{"formula": "K2NaBiO4", "sg": "No. 13", "xc": "r2SCAN+rVV10", "mean atomic volume [Å³ per atom]": 15.2}
{"formula": "SnSe2", "sg": "No. 186", "observed": "SnSe2 (P-3m1): formation enthalpy = -124.7 kJ/mol, or -0.4308 eV/atom (298 K)", "xc": "r2SCAN+rVV10", "E_form [eV/atom]": -0.39}